G0W0+BSE run on orthorhombic MgZnGa2Al2O8 (Imm2) finished: BSE refractive index at 589 nm = 1.837
HSE06+BSE run on triclinic MgGaAlSe2STe (P1) finished: BSE refractive index at 589 nm = 2.799
HSE06+BSE run on tetragonal CaZrO3 (I4/mcm) finished: BSE refractive index at 589 nm = 2.162; vs experiment: CaZrO3 (orthorhombic perovskite, Pnma): refractive index 2.05 (at 589 nm, least principal value)
HSE06+BSE run on triclinic Mg2Zn3SSe4 (P1) finished: BSE refractive index at 589 nm = 2.645
G0W0+BSE run on tetragonal MgAl2Se4 (I-42m) finished: BSE refractive index at 589 nm = 2.370
G0W0+BSE run on monoclinic Li3AlGa2O6 (C2/m) finished: BSE refractive index at 589 nm = 1.873
HSE06+BSE run on Zn3BPO7 (Cm) finished: BSE refractive index at 589 nm = 1.765
HSE06+BSE run on orthorhombic BeZnTeSe (Pmc2_1) finished: BSE refractive index at 589 nm = 2.913
G0W0+BSE run on spinel MgGa2O4 finished: BSE refractive index at 589 nm = 1.904; vs experiment: refractive index 1.869 (spinel, single crystal, at 800 nm, ellipsometry)
HSE06+BSE run on BeMg3S4 (I-42m) finished: BSE refractive index at 589 nm = 2.328
G0W0+BSE run on MgAl2O4 spinel (Fd-3m) finished: BSE refractive index at 589 nm = 1.712; vs experiment: refractive index 1.72 (mean index)
HSE06+BSE run on stillwellite-type SrBPO5 (P3221) finished: BSE refractive index at 589 nm = 1.699
HSE06+BSE run on tetragonal BaAl2S4 (P4/nbm) finished: BSE refractive index at 589 nm = 2.250